Computed values

compound & symmetry & case & theory & remark & conduction-band effective mass [m_0] \\
\hline
hexagonal tungsten sulfoselenide & P$\bar{6}$m2, hexagonal & +2.4% (0001) biaxial strain & GFN1-xTB (tight binding) & doubtful: the result may have an error that comes from the set-up or the analysis & 0.64 \\